{"formula": "amorphous In-Ga-Zn-O (In:Ga:Zn = 5:1:3)", "case": "O atom (bonded to 2 In and 2 Zn at 1.99 to 2.26 Å), defect-free quenched configuration #3", "xc": "r2SCAN with semicore states", "remark": "such values missed their lab check; a learned potential made the glass", "quadrupole coupling C_Q of ¹⁷O [MHz]": -3.04}
{"formula": "amorphous In-Ga-Zn-O (In:Ga:Zn = 1:3:2)", "case": "Ga atom (bonded to 4 O; 3.27 Å from the defect) at interstitial H (charge -1; as H on metal; nearest metals Ga at 1.5 Å, Zn at 2.6 Å, Ga at 3.0 Å, Ga at 3.0 Å and Ga at 3.1 Å)", "xc": "DFT-r2SCAN", "remark": "not checked against measurements; a learned potential made the glass; usually not the lowest form at this charge; without the cell's charged background, about 0.2 eV higher per unit of positive charge; with the core hole its sign may differ", "initial-state Ga 1s binding-energy shift (relative to its element's mean in the defect-free film) [eV]": -0.30, "initial-state Ga 1s binding-energy shift (relative to the same atom without the defect) [eV]": -0.23}
{"formula": "an adlayer of AlCl on Mo(111)", "case": "1.2 nm² cell", "xc": "optB88-vdW//rev-vdW-DF2", "remark": "not checked against measurements", "mean adsorption energy per adsorbate (negative if bound) (9.2 per nm²) [eV]": -3.01, "mean adsorption energy per adsorbate (negative if bound) (10.8 per nm²) [eV]": -2.85, "mean adsorption energy per adsorbate (negative if bound) (11.6 per nm²) [eV]": -2.66}
{"formula": "zincblende GeSi", "case": "Ni in an interstitial position", "xc": "DFT-HSE06", "remark": "a lower state may be missing; a charge may not be stable; this method missed its lab check", "highest stable charge [e]": 1, "lowest stable charge [e]": 0.00}
{"formula": "HfO2 (polar orthorhombic Pca2₁) doped with Dy on 12.5% of the cation sublattice and charge-balanced by vacancies on 3.12% of O sites", "case": "stress-free, Hf28Dy4O62 SQS supercell, one configuration", "xc": "r2SCAN+rVV10", "remark": "not checked against measurements", "lattice constant a [Å]": 5.248, "lattice constant b [Å]": 5.059, "lattice constant c [Å]": 5.111}
{"formula": "gaseous TaHF3", "case": "name: trifluorohydridotantalum", "xc": "B2GP-PLYP-D3(BJ)//ωB97X-D3(BJ)", "remark": "not checked against measurements", "vertical ionization energy [eV]": 8.46, "adiabatic ionization energy [eV]": 7.61, "vertical electron affinity [eV]": 0.48, "adiabatic electron affinity [eV]": 1.22, "anion vertical detachment energy [eV]": 2.02}
{"formula": "Cl_Se defect in a free-standing 1T-SnSe2 monolayer", "xc": "r2SCAN+rVV10+SOC", "remark": "a shallow level, mostly set by the cell's size; depends on the cell's size; such values missed their lab check", "transition level above valence band (+1/0) [eV]": 0.74, "transition level below conduction band (+1/0) [eV]": 0.34, "transition level relative to the vacuum level (+1/0) [eV]": -5.55}
{"formula": "α-cristobalite SiO2 (101) with silanol number αOH = 4.9 nm⁻² (single silanols)", "case": "C atom (in C7H19HfN2O; bonded to 3 H and C; one of 2 alike) of the adsorbed product of the step O-Hf(NEtMe)3* + MeOH → O-Hf(NEtMe)2(OMe)* + HNEtMe (earlier: Hf(NEtMe)4 binds at O-H and loses NEtMe as HNEtMe), surface concentration Γ = 0.61 nm⁻²", "xc": "PBEsol ΔSCF on r2SCAN+rVV10 geometries", "remark": "its lab check passed, but had no case like this; the product may have lower forms", "core-level C 1s binding energy (from the vacuum level of the adsorbate-free surface, calibrated to one measured line) [eV]": 289.64}
{"formula": "β-silicon nitride", "case": "Ir in an interstitial position, total magnetic moment 1 μB for q = +2 and 2 μB for q = +1", "xc": "DFT-HSE06", "remark": "a lower electronic state was found; the carrier changes its orbital on the way; from an extrapolated curve; such barriers missed their lab check, and real ones can be far lower", "classical capture barrier from the configuration-coordinate curves (hole capture at charge +1) [eV]": 0.03}
{"formula": "aqueous half-reaction [Cu(C3H10N2)(H2O)3]²⁺ + e⁻ ⇌ [Cu(C3H10N2)(H2O)]⁺ + 2 H2O", "case": "ligand, in any protonation state: 1,3-diaminopropane", "xc": "PBE0-D3(BJ)/SMD//B3LYP-D4 with 12 explicit outer waters", "remark": "the method's mean absolute error on like measurements is 0.19 V", "standard reduction potential vs SHE [V]": -0.12}
{"formula": "bare amorphous HfO2 surface", "case": "etch step *HfBr + HBr(g) → *HfBr-Br + H (on 1 O) (HBr splitting its H-Br bond; once the site has reacted with 1 HBr), 1.19 nm² slab cell", "xc": "r2SCAN+rVV10", "remark": "one patch of a glass that a learned potential made", "zero-point correction to the activation barrier (from the adsorbed state) [eV]": 0.02, "zero-point correction to the transition-state energy (relative to the separated reactants) [eV]": 0.06, "zero-point correction to the adsorption energy before reaction [eV]": 0.05}
{"formula": "amorphous In-Ga-Zn-O (In:Ga:Zn = 2:1:1)", "case": "Zn atom (bonded to 4 O; 3.49 Å from the defect) at an O vacancy holding one H (charge +1; as H on metal; the missing O was bonded to 2 In and 2 Zn; nearest metals Zn at 1.8 Å, Zn at 2.0 Å, In at 2.3 Å, In at 2.6 Å and Ga at 3.4 Å)", "xc": "DFT-r2SCAN", "remark": "such values missed their lab check; a learned potential made the glass", "quadrupole coupling C_Q of ⁶⁷Zn [MHz]": 12.5, "field-gradient asymmetry η": 0.55}
{"formula": "an adlayer of EtCp on Ru(10-11)", "case": "1.59 nm² cell", "xc": "rev-vdW-DF2", "work function (2.5 per nm²) [eV]": 3.65, "mean Bader charge per adsorbate (2.5 per nm²) [e]": -0.55, "work function (3.2 per nm²) [eV]": 3.45, "mean Bader charge per adsorbate (3.2 per nm²) [e]": -0.62, "work function (3.8 per nm²) [eV]": 3.42, "mean Bader charge per adsorbate (3.8 per nm²) [e]": -0.59}
{"formula": "free pair of neutral chromium and osmium atoms", "case": "lowest state found, impact parameter b = 0, vs. Ecm", "xc": "scalar-relativistic Hartree-Fock", "remark": "not checked against measurements; lacks spin-orbit coupling, which matters here", "distance of closest approach (at 3 eV) [Å]": 1.964, "distance of closest approach (at 10 eV) [Å]": 1.598, "distance of closest approach (at 30 eV) [Å]": 1.315, "distance of closest approach (at 100 eV) [Å]": 1.061}
{"formula": "aqueous reaction CH3COOH + Ga(OH)2(PH2)(H2O) → Ga(OH)2(OC(O)(CH3))(H2O) + PH3", "case": "solutes in molecular (undissociated) form, 1 M in pure water, implicit solvation only", "xc": "ωB97M-V/C-PCM//B3LYP-D4", "remark": "checked against only a few measurements", "Gibbs energy of reaction at 25 °C [kJ/mol]": -39.4}
{"formula": "gaseous Sb(nPr)Cl2", "xc": "PBE0-D3(BJ)", "Sb-C distance (centre to ligand) [Å]": 2.156, "Sb-Cl distance (centre to ligand) [Å]": 2.355, "intrinsic atomic orbital charge on the central Sb [e]": 0.95, "Bader charge on the central Sb [e]": 1.40}